First-principles data

r2SCAN run on diamond-cubic germanium, germanium vacancy complexed with fluorine in an interstitial position, defect charge +1, lattice constants taken from experiment finished: net atomic charge from Bader analysis for one Ge atom 2.3 Å from the center of the defect = 0.52 e, net atomic charge from Bader analysis for one Ge atom 2.5 Å from the center of the defect = 0.17 e, avg. Bader charge (2 Ge sites, 2.6 Å from defect center) = 0.07 e, avg. Bader charge (2 Ge sites, 3.7 Å from defect center) = -0.01 e, avg. Bader charge (4 Ge sites, 3.8 Å from defect center) = 0.00 e, net atomic charge from Bader analysis for one Ge atom 3.9 Å from the center of the defect = 0.02 e
r2SCAN run on zinc blende Si0.5Ge0.5, vacant silicon site complexed with hydrogen in an interstitial position, an ordered alloy, charge -3, atom: Ge with 3 Si at 2.42 to 2.43 Å, 2.0 Å from the defect (remark: leaves out electrons in basins with no nucleus) finished: ground-state Bader charge of Ge = -0.10 e, change in Ge Bader charge relative to the perfect crystal = 0.25 e
r2SCAN run on tetragonal germanium(IV) oxide, gallium-for-germanium substitution, charge -1, atom: Ge with 6 O at 1.85 to 1.92 Å, 2.9 Å from the defect finished: ground-state Bader charge of Ge = 2.59 e, change in Ge Bader charge relative to the perfect crystal = 0.01 e